1. titanium trialuminide (#225): GGA-PBEsol average DOS within approximately ±0.2 eV of the Fermi level 1.050 states/eV per atom, mean carrier speed at the Fermi energy 3.158 10⁵ m/s
2. RuSi2 (Fm-3m): rSCAN average DOS within approximately ±0.2 eV of the Fermi level 0.701 states/eV per atom, mean carrier speed at the Fermi energy 6.056 10⁵ m/s
3. Hf2Al2C3 (C2/m): SG4 average DOS within approximately ±0.2 eV of the Fermi level 0.287 states/eV per atom
4. Hf<sub>4</sub>Co<sub>2</sub>Cu (#166), ε_[0001] = +2.4%, uniaxial: r²SCAN average DOS within approximately ±0.2 eV of the Fermi level 0.871 states/eV per atom, strain energy 2.863 meV/atom, uniaxial stress (+ tensile, − compressive) 2.111 GPa
5. TiMn2Cd (P4/mmm): TM (remark: doubtful) average DOS within approximately ±0.2 eV of the Fermi level 0.763 states/eV per atom, mean carrier speed at the Fermi energy 2.273 10⁵ m/s, DOS spin polarization near E<sub>F</sub> -83.58 %, max. atomic spin moment m<sub>s</sub> 2.602 μ_B
6. Sc5Pt4Sn (P4/mmm), +2.4% uniaxial strain along [100], other dimensions held: SCAN average DOS within approximately ±0.2 eV of the Fermi level 0.518 states/eV per atom
7. Au<sub>3</sub>Cu<sub>7</sub> (#12), ε_[100] = +2.4%, uniaxial: HISS average DOS within approximately ±0.2 eV of the Fermi level 0.206 states/eV per atom
8. Na<sub>2</sub>Hg<sub>2</sub>CaBi<sub>2</sub> (#166), biaxially strained by +2% in the (0001) plane: TM average DOS within approximately ±0.2 eV of the Fermi level 0.342 states/eV per atom
9. Heusler ZrCo<sub>2</sub>Al: GGA-PBEsol average DOS within approximately ±0.2 eV of the Fermi level 0.492 states/eV per atom, mean carrier speed at the Fermi energy 3.144 10⁵ m/s, DOS spin polarization near E<sub>F</sub> 54.41 %, polycrystalline shear modulus in the Voigt-Reuss-Hill approximation 85.65 GPa, Young's modulus E in the Hill approximation 221.3 GPa, elastic stiffness c11 275.9 GPa
10. HfTiCoSi<sub>2</sub> (#119): HSE average DOS within approximately ±0.2 eV of the Fermi level 0.473 states/eV per atom, DOS spin polarization near E<sub>F</sub> 22.94 %, max. atomic spin moment m<sub>s</sub> 1.770 μ_B
11. Sc<sub>3</sub>Ir<sub>2</sub>Ag<sub>3</sub> (#189): LDA (VWN) average DOS within approximately ±0.2 eV of the Fermi level 0.479 states/eV per atom
12. Ti<sub>3</sub>CoNi<sub>2</sub>Si<sub>3</sub> (#156): GGA-PBEsol average DOS within approximately ±0.2 eV of the Fermi level 0.506 states/eV per atom